Computed values

[LC-ωPBE] a Si dangling bond (backed by two Ge and one Si) near the interface of HfO2/SiO2 on Si0.75Ge0.25(001) strained to Si, 0.6 Å into the Si0.75Ge0.25 from interface 4, the lower (001) face of Si0.75Ge0.25 against SiO2, total charge 0, reaction: Si• + H2 → Si-H + H (remark: one path at one site in one model; the released atom ends up bonded, not free; an end point may not be fully relaxed; more than one step, with one saddle converged; the path dips below its end; the same calculation in HSE06 missed its lab check): E_TS − E_FS = 0.31 eV
[scalar-relativistic ωB97M-V] pair of neutral N and Sr atoms in vacuum, energies in the center-of-mass system, collision at zero impact parameter, lowest state found (remark: not checked against measurements): distance of closest approach at 1000 eV = 0.4113 angstrom, distance of closest approach at 3000 eV = 0.2634 angstrom
[rev-vdW-DF2] an adlayer of NiCp on Ni/Si-terminated NiSi(111), 1.16 nm² cell (remark: not checked against measurements; a forced packing, past saturation): average formation energy per adsorbate at a coverage of 5.2 nm⁻², relative to bulk Ni and gas-phase CH₄ and H₂ = 5.47 eV
[PBEsol ΔSCF on r2SCAN+rVV10 geometries] clean a-InGaZnO₄ slab, N atom (bonded to N, and to Zn of the surface) of intact adsorbed N2O, at a coverage of 0.86/nm² (remark: not checked against measurements; one small patch, and a learned potential made the glass; less sure, as electrons probably drifted into a level that the hole pulls down): BE(N 1s) − BE(N 1s, N bonded to N in N₂O gas) = -0.50 eV
[CCSD(T) with measured sublimation enthalpies] reaction Ru(tmm)(CO)3(g) + 5/2 HCHO(g) → Ru(s) + 2 C2H4(g) + 11/2 CO(g) + 3/2 H2(g), tmm: trimethylenemethane: reaction enthalpy ΔH at T = 298 K = 1.64 eV
[GGA-PBEsol] wurtzite GaN doped with 8.33% Gd on the cation sites, cell relaxed to zero stress, single Ga₄₄Gd₄N₄₈ SQS, all units switched together via the layered hexagonal phase (remark: the same calculation in r2SCAN+rVV10 missed its lab check; real films switch at far lower fields): ideal coercive field from the steepest point of the switching energy profile, forward = 34.9 MV/cm, intrinsic coercive field from the maximum slope of the switching path, backward = 34.9 MV/cm
[PBE0-D3(BJ)//ωB97X-D3(BJ)] gaseous IrOF3, name: trifluorooxoiridium (remark: not checked against measurements; a ground state's spin is unsure): EA_ad = 4.12 eV, E(neutral) − E(anion) at the anion's equilibrium geometry = 4.50 eV
[r2SCAN+rVV10] gaseous Ga(OCH3)3: dimer formation energy from two monomers per dimer, negative if bound = -2.20 eV
[HSE] Pca21-phase Hf₀.₅Zr₀.₅O₂ doped with 3.12% Y and 3.12% Gd (cation-site basis) and containing 1.56% compensating O vacancies (O-site basis), no applied stress, random alloy modelled by one Hf₁₅Zr₁₅YGdO₆₃ SQS, single-domain, axis convention: 1 the longest axis, 3 parallel to P on the fluorite-referenced branch (remark: not checked against measurements): stiffness matrix element C11 = 347 GPa, stiffness matrix element C22 = 392 GPa, stiffness matrix element C33 = 390 GPa, stiffness matrix element C23 = 127 GPa, stiffness matrix element C13 = 104 GPa, stiffness matrix element C12 = 136 GPa
[RPBE//rev-vdW-DF2] SiCl₃I* dissociation to SiCl₃* + I* on Si-terminated PtSi(011) (cell axes ordered b < a < c) (remark: the reactant is unbound in this method, so this means little): activation barrier relative to the adsorbed reactant = 0.48 eV
[transition-state theory on rev-vdW-DF2//r2SCAN+rVV10] Mo (110), bare, reaction Hf(NMe2)4 → Hf(NMe2)3* + NMe2* (Hf(NMe2)4 = tetrakis(dimethylamido)hafnium) at a full inhibitor layer of ethanol (bound by EtOH → C2H5O* + ½ H2; 5.9 per nm²), 1.54 nm² supercell, gas pressure 10 Pa (remark: not checked against measurements; with estimated vibrations): log10 of the rate constant from the adsorbed state in s⁻¹ at 250 °C = -21.1
[transition-state theory on rev-vdW-DF2//r2SCAN+rVV10] W (110), bare, reaction [CH2O]* + Mo(PhEt)2 → [CH2O]Mo(PhEt)* + PhEt (Mo(PhEt)2 = bis(ethylbenzene)molybdenum) at a full inhibitor layer of trimethoxy(propyl)silane (bound by Si(nPr)(OMe)3 → SiC5H13O2* + CH2O* + ½ H2; 2.0 per nm²), 1.48 nm² supercell, gas pressure 10 Pa (remark: not checked against measurements; from a constrained structure, not a true saddle; the true top may be higher; with estimated vibrations): log10 of the rate constant from the adsorbed state in s⁻¹ at 250 °C = -7.8
[r2SCAN on r2SCAN+rVV10 geometries] bare Ir(111), intact adsorbed acetone, coverage 0.98 per nm²: WF after adsorption = 4.00 eV
[LAK ΔSCF on r2SCAN geometries] amorphous In-Ga-Zn-O (In:Ga:Zn = 5:1:6), In atom (neighbours O at 2.07, 2.08 and 2.10 Å; H at 1.71 Å; nearest metal In at 3.15 Å; 1.71 Å from the defect) at an O vacancy holding one H (charge +1; as H on metal; the missing O was bonded to 4 In; nearest metals In at 1.9 Å, In at 2.3 Å, In at 2.3 Å, In at 2.4 Å and In at 3.8 Å) (remark: not checked against measurements; a learned potential made the glass; without the cell's charged background, about 0.2 eV higher per unit of positive charge): core-electron binding energy shift ΔCEBE of In 3d from the In mean in the defect-free film = 0.36 eV
[r²SCAN] wurtzite AlN with B on 8.33% of the cation sites, (0001) film at 0% biaxial strain, one quasi-random Al44B4N48 cell (remark: the same calculation in r2SCAN+rVV10 missed its lab check): electromechanical coupling factor kt² = 5.0 %
[r2SCAN+rVV10] Ag adatom on bare GaN(101̄0): closest N separation at the energetically most favourable adsorption site = 2.23 angstrom, adsorption height at the most stable site, measured from the clean surface's topmost atom = 1.74 angstrom, Bader partial charge at the energetically preferred site = 0.14 e, absolute value of the Hirshfeld-projected spin moment on the adatom, most stable site = 0.44 Bohr magnetons
[harmonic transition-state theory on rev-vdW-DF2] splitting of chemisorbed AlH(CH₃) into adsorbed Al(CH₃) and a hydrogen adatom on Al-terminated Al₃Ti(110) (remark: this method missed its lab check on barriers): log10 of the forward rate coefficient in s⁻¹ at 200 °C = 10.8, log10 of the forward rate coefficient in s⁻¹ at 300 °C = 11.3, log10 of the forward rate coefficient in s⁻¹ at 400 °C = 11.6, base-10 logarithm of the per-site reverse rate constant in s⁻¹ at 300 °C and unit coverages = 11.0
[r2SCAN+rVV10] Y atom occupying the N lattice site of a freestanding h-BN single layer: most stable charge state for E_F at midgap = 0.00 e
[a collision-limit estimate on ωB97M(2)//PBE0-D3(BJ) with Lindemann falloff] gas-phase reaction Co(CH2CHCH2)(CO)3 → Co(CO)3 + CH2CHCH2 (remark: not checked against measurements; far from the other functionals): log10 of an upper bound on the rate constant in s⁻¹ at 300 °C, in 100 Pa of N₂ = -14.8
[HSE06 ΔSCF on r2SCAN+rVV10 geometries] H:Si₀.₅Ge₀.₅(100)-(2×1) with both atoms of every dimer singly H-terminated, Hf atom (in C4H12HfO4; bonded to 4 O, and to Ge of the surface) of reacted Hf(OMe)4 (inserted into a surface Ge-Si bond), at a coverage of 0.82/nm² (remark: its lab check passed, but had no case like this; one random arrangement of the alloy; its calibration, in a metal, may not carry over; other products may be lower; less sure for a transition metal in a compound): Hf 4f7/2 binding energy (referenced to the vacuum level of the adsorbate-free surface, calibrated to one measured line) = 20.76 eV
[HISS] zinc blende carborundum, substitutional Ni impurity at the Si site (NiSi), μ_tot(q = 0) = 2 μB, μ_tot(q = -1) = 3 μB (remark: such values missed their lab check): vertical emission energy for radiative electron capture at charge state 0 = 1.38 eV, vertical absorption energy for exciting an electron from the defect at charge -1 to the conduction band = 1.96 eV, photon energy of vertical emission on hole capture at charge -1, if radiative = 0.80 eV, vertical valence-band-to-defect transition energy, initial charge 0 = 1.37 eV
[rev-vdW-DF2//r2SCAN+rVV10] bare TiN(100) slab, reaction Mo(cht)(CO)3 → C10H7MoO3* + H* (by C-H scission, on the surface's metal atoms; Mo(cht)(CO)3 = tricarbonyl(cycloheptatriene)molybdenum) at a full inhibitor layer of acetic acid (bound by AcOH → C2H3O2* + ½ H2; 5.6 per nm²), less one molecule per cell,, simulation cell cross-section 1.78 nm² (remark: not checked against measurements): transition-state energy relative to the separated reactants = 1.60 eV, activation energy from the adsorbed state = 2.46 eV, transition-state energy difference between the inhibited and uninhibited surfaces (inhibited − uninhibited, each at its best site) = 1.76 eV, energy of the adsorbed products relative to the separated reactants = 1.60 eV
[PBE0-D3(BJ)//ωB97X-D3(BJ)] gas-phase reaction Hf(N(CH3)2)3Cp + HOSiH2OSiH2OH → Hf(OSiH2OSiH2OH)(N(CH3)2)3 + CpH, second reactant: a molecular model of a pair of neighbouring silanols; surface modeled: silica (remark: not checked against measurements; the new group bends back onto the metal, which a surface may not allow; a species has a lower, rearranged form): ΔH of reaction at 298 K = -40.3 kJ/mol
[optB88-vdW//rev-vdW-DF2] transfer of one hydrogen atom from adsorbed Mo(NH₃)Cl₂ to the Mo/N-terminated β-Mo₂N(001) surface to leave adsorbed Mo(NH₂)Cl₂ (remark: the same calculation in rev-vdW-DF2 missed its lab check; a much lower path may exist): activation barrier relative to the adsorbed reactant = 1.32 eV
[r2SCAN+rVV10//rev-vdW-DF2] reaction Al(CH3CH(CH2)CH3)3Cl* → Al(CH3CH(CH2)CH3)2Cl* + CH3CH(CH2)CH3* on Al-terminated θ-CuAl2(001) (remark: this method puts whole depositions too far uphill): Δ_rE for separately adsorbed species = -0.44 eV
[transition-state theory on rev-vdW-DF2//r2SCAN+rVV10 (no better than guessing on published processes)] Cu2O(100) with 5.6 bridging OH per nm² (a model of copper's native oxide) versus methylated amorphous SiO2 (a model of SiOCH), with 2.8 Si-CH3 and 1.4 OH per nm², initial uptake of bis(ethylcyclopentadienyl)ruthenium after the inhibitor bis(dimethylamino)dimethylsilane (100 Pa; a layer with a one-molecule gap in each cell wherever it stays, which leaves SiOCH with none), precursor at 10 Pa (remark: this method missed its lab check on sticking probabilities; first steps on ideal surfaces, not a film's selectivity; one patch of a glass that a learned potential made; the slab may have a lower form; this approach missed its lab check on selectivity; uptake on SiOCH may be too high; uptake on oxidised Cu is rough): log10 of the uptake rate on oxidised Cu over that on SiOCH at 250 °C = 7.1, log10 of the uptake rate on oxidised Cu over that on SiOCH at 350 °C = 5.4
[r²SCAN] amorphous ternary oxide containing indium and gallium in a mole ratio of 1 to 1, Ga atom (bonded to 4 O; 3.52 Å from the defect) at an O vacancy holding one H (charge +1; as H on metal; the missing O was bonded to 2 In and 1 Ga; nearest metals In at 1.8 Å, In at 2.0 Å, Ga at 2.8 Å, In at 3.6 Å and Ga at 3.7 Å) (remark: such values missed their lab check; a learned potential made the glass; includes a lasting rearrangement of the glass): quadrupole interaction constant C_Q of the ⁷¹Ga nucleus = -4.0 MHz, electric-field-gradient (EFG) asymmetry η = 0.56
[DLPNO-CCSD(T)/CBS//B3LYP-D4 plus ωB97M-V/SMD solvation] H₂O + Ge(OH)(SiH₃)₃ reaction yielding Ge(OH)₂(SiH₃)₂ + SiH₄ in water, non-ionized species at 1 mol·L⁻¹ in pure water, solvent not modeled explicitly (remark: checked against only a few measurements): reaction free energy at 25 °C = -18.8 kJ/mol
[PBE0-D3(BJ)//ωB97X-D3(BJ)] I⁻ formation from gaseous NbI₂ by electron-induced ion-pair dissociation, leaving NbI⁺ (remark: not checked against measurements): thermochemical threshold at 0 K = 7.59 eV
[PBE0-D3(BJ)//ωB97X-D3(BJ)] gas-phase dissociative electron attachment e⁻ + MoMe2 → MoMe + CH3⁻ (remark: not checked against measurements): thermochemical threshold at 0 K = 2.36 eV
[r2SCAN ΔSCF on r2SCAN+rVV10 geometries] a-Al₂O₃ functionalized with OH at 7.2 groups/nm², surface Al atom (bonded to 4 O, and to O of the adsorbate; 1.8 Å below the adsorbate-free surface's top heavy atom) beside reacted MeSO3H (split into CH3O3S (on Al) and H (on O)), at a coverage of 0.90/nm² (remark: its lab check passed, but had no case like this; one small patch, and a learned potential made the glass; the surface is metastable, as it has a lower form; its calibration, in a metal, may not carry over; other products may be lower): Al 2p3/2 binding energy (referenced to the vacuum level of the adsorbate-free surface, calibrated to one measured line) = 79.75 eV
[ωB97M-V//r2SCAN+rVV10 with a CCSD(T) cluster correction] amorphous SiO2 with 4.1 OH per nm², etch step (*O)3SiF + HF(g) + H2O(g) → (*O)2SiF2 + *OH + H2O(g) (HF breaking the Si-O back bond, with H2O as the proton's relay), at a site where one Si atom starts bonded to F at 1.59, O at 1.60, O at 1.62, O at 1.63 Å, 1.45 nm² cell (remark: r2SCAN+rVV10 missed its lab check on barriers; a higher saddle may lie on the way; one patch of a glass that a learned potential made; one site of one small amorphous model; the reference surface relaxed to a lower form; the surface is metastable, as it has a lower form): activation barrier relative to the adsorbed state = 0.84 eV, transition-state energy relative to the separated reactants = -0.34 eV, backward barrier from the adsorbed product state = 1.26 eV